PET-OMat-S (machine-learned potential) predicts that orthorhombic Mn2CaSrO5 [Pmmm] has a lowest optical-branch frequency at the BZ center (negative for an imaginary mode) of -133.1 cm-1.